Computed values

Q: What does rev-vdW-DF2//r2SCAN+rVV10 give for the etch step (*Ge)2(*SiH)GeH + Cl(g) → (*Ge)2(*SiH)Ge• + HCl(g) (Cl• taking H) on dimerized Si$_{0.5}$Ge$_{0.5}$(100)-(2×1) with all dimer atoms singly capped by hydrogen (1.22 nm² surface cell) (remark: not checked against measurements; one random arrangement of the alloy)?
A: The desorption energy of the gaseous product is 0.23 eV.

Q: What does HSE06-D3(BJ)//r2SCAN+rVV10 with a ωB97M-V cluster correction give for the etch step (*O)3Si(SH) + HF(g) + H2O(g) → (*O)2SiF(SH) + *OH + H2O(g) (HF breaking the Si-O back bond, with H2O as the proton's relay) on hydroxylated α-cristobalite SiO$_2$(101) (4.9 OH/nm², single silanols) (1.63 nm² surface cell) (remark: not checked against measurements; a better way to the gas may need less)?
A: The desorption energy of the gaseous product is 0.52 eV.

Task: estimate the rev-vdW-DF2//r2SCAN+rVV10 result for the reaction O-H* + ZrCp(NMe2)3 → O-Zr(C5H5)(NMe2)2* + HNMe2 (first ligand exchange) on hydroxylated (0001) surface of α-Al$_2$O$_3$ with a bridging OH density of 15.3 nm⁻² (1.37 nm² surface cell) (remark: not checked against measurements; includes a rearrangement after desorption).
Answer: desorption energy of the gaseous product -0.44 eV

Task: estimate the r2SCAN+rVV10 result for the etch step *Ga + *NH2 + HF(g) → *Ga-F + NH3(g) (HF turning NH2 into NH3) on GaN(0001), with NH2 on three in four of the top Ga atoms and NH3 on the rest (1.05 nm² cell) (remark: not checked against measurements; includes a rearrangement after desorption; the polar slab has an unscreened field).
Answer: desorption energy of the gaseous product -1.08 eV

Q: What does RPBE//r2SCAN+rVV10 give for the etch step (*Si)SiCl3 + Cl(g) → *Si• + SiCl4(g) (Cl• breaking the last Si-Si back bond; once the site has reacted with 2 HCl) on H-terminated Si(111) with one H per top-layer Si atom (1.15 nm² surface cell) (remark: not checked against measurements; the path was followed in a higher electronic state)?
A: The desorption energy of the gaseous product is -0.25 eV.

Q: What does rev-vdW-DF2//r2SCAN+rVV10 give for the etch step (*N)2(*NH)Si(NH2) + H2O(g) → (*N)2(*NH)Si(OH) + NH3(g) (H2O replacing NH2) on a-Si$_3$N$_4$ surface at coverages of 4.3 nm⁻² for NH$_2$ and 4.3 nm⁻² for NH (Si center with Si-N distances of 1.71, 1.71, 1.81 and 1.85 Å before reaction, 1.71 Å bond cleaved, 1.16 nm² simulation cell) (remark: not checked against measurements; a better way to the gas may need less; its edge-sharing tetrahedra may be unusually reactive; one patch of a glass that a learned potential made; one site of one small amorphous model; other bonds change too; the surface is metastable, as it has a lower form)?
A: The desorption energy of the gaseous product is 0.55 eV.

Task: estimate the rev-vdW-DF2//r2SCAN+rVV10 result for the etch step *MoF4 + *F → MoF5(g) (the Mo is an adatom, and takes F from the terrace) on Mo(110) with a terrace F coverage of 3.6 nm⁻² (1.12 nm² surface cell) (remark: not checked against measurements; the open-shell product is less sure).
Answer: desorption energy of the gaseous product 4.18 eV

Task: estimate the r2SCAN+rVV10 result for the etch step (*Ge)GeCl3 + Cl(g) → *Ge• + GeCl4(g) (Cl• breaking the last Ge-Ge back bond; once the site has reacted with 2 Cl2) on (2×1)-reconstructed Ge(100) carrying one Cl on every dimer atom (1.28 nm² surface cell) (remark: not checked against measurements; includes the strain of a crowded layer).
Answer: desorption energy of the gaseous product 0.34 eV

Q: What does r2SCAN+rVV10 give for the ligand transfer F* + SiHCl(CH3)2 → Cl* + SiHF(CH3)2, which hands Cl to a top Hf atom (originally bonded to 5 F and 3 O) on fluorinated monoclinic HfO2(-111), with 18.3 F per nm² (1.31 nm² cell) (remark: not checked against measurements; includes a rearrangement after desorption; the ligand ends on another atom; the starting site has a lower form; the surface is metastable, as it has a lower form)?
A: The desorption energy of the gaseous product is -0.43 eV.

Q: What does HSE06-D3(BJ)//r2SCAN+rVV10 give for the reaction O-H* + (O)2Zr(NMe2)2* → (O)3Zr(NMe2)* + HNMe2 (later ligand exchange; following O-H* + Zr(NMe2)4 → O-Zr(NMe2)3* + HNMe2 and then O-H* + O-Zr(NMe2)3* → (O)2Zr(NMe2)2* + HNMe2; the grafted Zr is bonded to four O of the surface) on hydroxylated monoclinic ZrO$_2$($\bar{1}$11) with 4.5 bridging OH/nm² (1.33 nm² surface cell) (remark: not checked against measurements; may be largely strain)?
A: The desorption energy of the gaseous product is 1.65 eV.

Q: What does r2SCAN+rVV10 give for the etch step *Ge + *OH + HF(g) → *Ge-F + H2O(g) (HF turning OH into H2O; once the site has reacted with 1 HF) on clean GeO$_2$(110) (rutile) (1.07 nm² surface cell) (remark: not checked against measurements; a better way to the gas may need less; sensitive to the slab's thickness)?
A: The desorption energy of the gaseous product is 2.16 eV.

Task: estimate the RPBE//r2SCAN+rVV10 result for the etch step *TiF2 + *O + HF(g) + HF(g) → *TiF2-F + *O-H + HF(g) (HF splitting its H-F bond over TiF2 and O, with a second HF as the proton's relay) on fluorinated rutile TiO2(110), with 5.2 terminal F and 5.2 bridging F per nm² (at a site where one Ti atom starts bonded to O at 1.86, O at 1.90, O at 1.90, O at 2.02, F at 1.97, F at 1.97 Å, 1.15 nm² cell) (remark: not checked against measurements; a better way to the gas may need less; sensitive to the slab's thickness; the surface is metastable, as it has a lower form).
Answer: desorption energy of the gaseous product -0.08 eV

Q: What does RPBE//r2SCAN+rVV10 give for the reaction O-H* + O-Sn(NMe2)3* → (O)2Sn(NMe2)2* + HNMe2 (later ligand exchange; following O-H* + Sn(NMe2)4 → O-Sn(NMe2)3* + HNMe2; the grafted Sn is bonded to one O and one OH of the surface) on OH-terminated β-Ga$_2$O$_3$(010) with 5.8 terminal OH/nm² plus 5.8 bridging OH/nm² (1.37 nm² surface cell) (remark: not checked against measurements)?
A: The desorption energy of the gaseous product is 0.35 eV.